WSSe (space group Pm), sheet, 4 monolayers
functional: rVV10
remark: doubtful
valence band maximum below the vacuum level: 5.2 eV